crystal, space group, theory, mean energy for a set of vacant lattice sites [eV]
Sc2Fe2RuAl, No. 12, DFT-r2SCAN, 2.45
Ca2Cu3Be4Al3, Cmmm, DFT-r2SCAN, 1.36
Sc2TiTa2Si4, No. 62, DFT-r2SCAN, 2.65
La3Ge5, R32, DFT-r2SCAN, 1.25
BaMg4Si2, No. 136, DFT-r2SCAN, 1.21
1H-CaAlSi, P-6m2, DFT-r2SCAN, 1.14
MnCo4Ge6, No. 121, DFT-r2SCAN, 1.01
YZn2, No. 191, DFT-r2SCAN, 1.77
Mn2Al3Si, No. 5, DFT-r2SCAN, 1.38
ZrBe2, No. 191, DFT-r2SCAN, 2.57
MoRe7Al4, No. 10, DFT-r2SCAN, 2.60
Nb2Mn2FeSi, No. 12, DFT-r2SCAN, 2.95
Zr2VMnGe2, P-4m2, DFT-r2SCAN, 2.30
TiMnCo, No. 63, DFT-r2SCAN, 2.54
Sc12Co2RuSnSi2, No. 71, DFT-r2SCAN, 2.16
Y2AlSi, No. 38, DFT-r2SCAN, 2.28
Zr4Mn3Fe3Si2, No. 187, DFT-r2SCAN, 2.58
Ca2NiSi3, No. 20, DFT-r2SCAN, 1.77
ScNiAl, No. 62, DFT-r2SCAN, 1.90
SrAu5, No. 191, DFT-r2SCAN, 0.48
HfTaMn4, P-6m2, DFT-r2SCAN, 2.79
Sc2Rh3Al9, No. 15, DFT-r2SCAN, 2.18
Zr2Fe3Pd, No. 166, DFT-r2SCAN, 2.39
Mn3Co4Al, No. 139, DFT-r2SCAN, 2.01
ZrTa8Ni18, No. 139, DFT-r2SCAN, 1.83
Ti3Mn2Si3, No. 193, DFT-r2SCAN, 1.96
Ti2CoRu2Si, No. 164, DFT-r2SCAN, 1.82
Ti2FeCo, No. 225, DFT-r2SCAN, 1.67
SrY3Si4, P21/m, DFT-r2SCAN, 1.70
SrZnSi, P-6m2, DFT-r2SCAN, 1.86
VRu3Ir3, No. 176, DFT-r2SCAN, 2.78
ScCo2, No. 194, DFT-r2SCAN, 1.74